Computed values

formula	space group	system	method	remark	formation energy [eV]
ordered Ta5Ge1.5Si1.5	Fmm2	neutral vacancy on the Ge sublattice (VGe) (next to 1 Si and 8 Ta), 32-atom cell, chemical potentials of the pure elements	MACE-MPA-0 (machine-learned potential)	-	2.2
ordered Mg0.5Zn0.5O	P3m1	neutral vacancy on the O sublattice (VO) (next to 1 Mg and 3 Zn), 36-atom cell, chemical potentials of the pure elements	LDA	doubtful: it includes the strain energy of another functional's geometry	5.0
PtPdSi	I-4m2	neutral O interstitial, under +3% of biaxial strain in the (001) plane, 24-atom cell, from the pure elements	PBEsol	-	0.1
Mg2Cu3Zn	R-3m	neutral vacancy on the Zn sublattice (VZn), 24-atom cell, chemical potentials of the pure elements	SevenNet-l3i5 (machine-learned potential)	-	1.3